DFT results

r²SCAN+rVV10 gives the reaction Ru(dmbd)(CO)3 → Ru(dmbd)(CO)2* + CO (Ru(dmbd)(CO)3 = tricarbonyl(2,3-dimethylbutadiene)ruthenium) on hydroxylated monoclinic HfO2(-111), with 2.3 terminal OH and 2.3 bridging OH per nm² (1.31 nm² cell) (remark: not checked against measurements) a reaction energy from the separated reactants to the adsorbed products of -0.44 eV, a ΔE_rxn (separated reactants → separated products) of 0.22 eV and an E_des of the gaseous product of 0.66 eV.

optB88-vdW//r²SCAN+rVV10 predicts that the reaction ZnEt2 → ZnEt* + Et* (ZnEt2 = diethylzinc) at a full inhibitor layer of butanethiol (bound by BuSH → C4H9S* + ½ H2; 5.6 per nm²), less one molecule per cell, on pristine (100) surface of TiN (supercell area of 1.78 nm²) (remark: not checked against measurements; other bonds change too; the inhibitors move aside, over an unknown barrier; the reference layer relaxed to a lower form) has a reaction energy from the separated reactants to the adsorbed products of -0.11 eV.

ωB97M-V//r²SCAN+rVV10 predicts that the reaction Ru(tmm)(CO)3 → Ru(tmm)(CO)2* + CO (Ru(tmm)(CO)3 = tricarbonyl(trimethylenemethane)ruthenium) at a full inhibitor layer of phenol (bound by phenol + OH* → C6H5O* + H2O; 4.1 per nm²), less one molecule per cell, on amorphous SiO2 with 4.1 OH/nm² (supercell area of 1.45 nm²) (remark: not checked against measurements; a product has no bond to the surface, and might desorb; one patch of a glass that a learned potential made; the slab has a lower form) has a reaction energy from the separated reactants to the adsorbed products of 1.10 eV and a ΔE_rxn (separated reactants → separated products) of 1.43 eV.

r²SCAN+rVV10 predicts that the reaction [C6H6N]* + MoO2Cl2 → Cl* + [C6H6N]MoO2Cl at a full inhibitor layer of aniline (bound by aniline → C6H6N* + ½ H2; 3.5 per nm²) on 0.50 ML O/W(110) in the (2×1) phase (3-fold hollow sites) (supercell area of 1.70 nm²) (remark: not checked against measurements) has a reaction energy from the separated reactants to the adsorbed products of 0.00 eV and a ΔE_rxn (separated reactants → separated products) of 0.66 eV.